{"formula": "diamond cubic Si", "sg": "Fd3̄m", "case": "In on a lattice site neighboring C on a lattice site, charge -1, C3v symmetry, local vibrational mode: the 2nd highest of 2", "xc": "HSE06 at r2SCAN's lattice", "harmonic wavenumber for a supercell of 64 lattice sites with single-k-point sampling [cm⁻¹]": 552}
{"formula": "α-Al₂O₃", "sg": "R3̄c", "case": "C substituting for O neighboring C substituting for Al, charge -1, C1 symmetry, local vibrational mode: the highest of 3, shared by the defect's C and C", "xc": "HSE06 at r2SCAN's lattice", "remark": "its lab check passed, but had no case like this", "harmonic vibrational frequency [cm⁻¹]": 1599}
{"formula": "α-quartz SiO₂", "sg": "P3₂21", "case": "Si vacancy neighboring F substituting for O, charge +1, C1 symmetry, local vibrational mode: the 2nd highest of 2 found about its light atoms, mainly a stretch of Si-F, in a phonon gap", "xc": "RPBE at r2SCAN's lattice", "remark": "its lab check passed, but had no case like this; further local modes may be missing", "harmonic wavenumber for a supercell of 72 lattice sites with single-k-point sampling [cm⁻¹]": 919}
{"formula": "β-Si₃N₄(0001) functionalized with NH₂ at 6.0/nm² and NH at 6.0/nm²", "case": "band of the rock of NH2 bonded to Si (3 modes per cell) at the reacting site before the step N-H* + HfCp(NMe2)3 → N-Hf(C5H5)(NMe2)2* + HNMe2, 1.5 nm² cell", "xc": "rev-vdW-DF2", "remark": "such values missed their lab check in r2SCAN+rVV10", "harmonic band position averaged over modes with intensities as weights [cm⁻¹]": 862}
{"formula": "bixbyite In₂O₃", "sg": "Ia3̄", "case": "Si substituting for In, charge +1, S6 symmetry, local vibrational mode: the highest of 3 found about its light atoms, mostly of atoms other than the defect's Si", "xc": "RPBE at r2SCAN's lattice", "remark": "its lab check passed, but had no case like this; further local modes may be missing", "harmonic vibrational frequency [cm⁻¹]": 661}
{"formula": "hydroxylated m-HfO₂(1̄11) surface (OH coverage: 2.3 nm⁻² terminal, 2.3 nm⁻² bridging)", "case": "band of the skeletal bend at CH bonded to two C (mixed with the skeletal bend at C bonded to two C and N; the 3rd highest in wavenumber of 3 such; one mode per cell) at the reacting site after the step OH* + aniline → NHPh* + H2O, 1.3 nm² cell", "xc": "rev-vdW-DF2", "remark": "such values missed their lab check in r2SCAN+rVV10; the product may have lower forms", "harmonic frequency [cm⁻¹]": 409}
{"formula": "monoclinic ZrO₂", "sg": "P2₁/c", "case": "N substituting for O, charge +4, at a 3-fold site of O, C1 symmetry, local vibrational mode: the 2nd highest of 2, an asymmetric O-N-O stretch", "xc": "r2SCAN", "remark": "its lab check passed, but had no case like this", "harmonic vibrational frequency [cm⁻¹]": 931, "harmonic wavenumber after ¹⁴N → ¹⁵N isotopic substitution at the defect N atom [cm⁻¹]": 912}